Simulation summary

Tricarbonyl(trimethylenemethane)ruthenium adsorbed on a-Si$_{3}$N$_{4}$ with 4.3 F/nm² and 4.3 NH/nm² (cell footprint 1.16 nm²) was studied in r2SCAN+rVV10 (remark: one patch of a glass that a learned potential made; the slab has a lower form), where its nearest-neighbor distance from the molecule's O to surface H equals 2.23 angstrom and its adsorbate net charge from Bader analysis equals 0.02 e. Within r2SCAN+rVV10, Mo(CO)6 adsorbed on a full inhibitor layer of butyl(dimethylamino)dimethylsilane (bound by SiMe2(nBu)(NMe2) + H* → SiC6H15* + C2H7N; 2.7 per nm²), less one molecule per cell, on a-Al$_{2}$O$_{3}$ with an OH site density of 7.2 sites/nm² (cell footprint 1.11 nm²) (remark: one patch of a glass that a learned potential made; the reference layer relaxed to a lower form; the slab has a lower form) is found to have a nearest-neighbor distance from the molecule's O to surface H of 2.54 angstrom, a h(Mo) of the precursor above the uppermost heavy atom of the unperturbed layer of 1.9 angstrom and an adsorbate net charge from Bader analysis of -0.03 e. Acetylacetone (enol) adsorbed on a-SiO$_{2}$ with an OH site density of 4.1 sites/nm² (cell footprint 1.45 nm²) was studied in r2SCAN+rVV10 (remark: one patch of a glass that a learned potential made; the slab has a lower form), where its nearest-neighbor distance from the molecule's O to surface H equals 1.67 angstrom and its adsorbate net charge from Bader analysis equals 0.05 e. Within r2SCAN+rVV10, tricarbonyl(trimethylenemethane)ruthenium adsorbed on a full inhibitor layer of acetylacetone (enol) (bound by Hacac + OH* → C5H7O2* + H2O; 3.1 per nm²), less one molecule per cell, on a-Ta$_{2}$O$_{5}$ with an OH site density of 4.7 sites/nm² (cell footprint 1.27 nm²) (remark: one patch of a glass that a learned potential made; the slab has a lower form) is found to have a nearest-neighbor distance from the molecule's O to surface H of 2.20 angstrom, a h(Ru) of the precursor above the uppermost heavy atom of the unperturbed layer of -1.0 angstrom and an adsorbate net charge from Bader analysis of -0.01 e. Within r2SCAN+rVV10, tricarbonyl(1,3-cyclohexadiene)ruthenium adsorbed on TiN(111) with θ(O) = 1 at the next N sites and θ(H) = 1/3 on top of the O (cell footprint 0.93 nm²) is found to have a nearest-neighbor distance from the molecule's O to surface H of 2.27 angstrom and an adsorbate net charge from Bader analysis of 0.03 e. MoO2Cl2 adsorbed on a full inhibitor layer of aniline (bound by aniline + OH* → C6H6N* + H2O; 2.7 per nm²), less one molecule per cell, on amorphous MoO$_{3}$, OH coverage 4.1 nm⁻² (native MoOx model) (cell footprint 1.46 nm²) was studied in r2SCAN+rVV10 (remark: a structure isn't fully relaxed; one patch of a glass that a learned potential made), where its nearest-neighbor distance from the molecule's O to surface H equals 1.76 angstrom, its nearest-neighbor distance from the molecule's Mo to surface O equals 2.12 angstrom, its h(Mo) of the precursor above the uppermost heavy atom of the unperturbed layer equals -2.8 angstrom and its adsorbate net charge from Bader analysis equals -0.09 e. Within r2SCAN+rVV10, dicarbonyl(cyclopentadienyl)(ethyl)ruthenium adsorbed on a-WO$_{3}$ with 4.1 OH/nm² (W native oxide model) (cell footprint 1.46 nm²) (remark: one patch of a glass that a learned potential made) is found to have a nearest-neighbor distance from the molecule's O to surface H of 1.96 angstrom and an adsorbate net charge from Bader analysis of 0.03 e.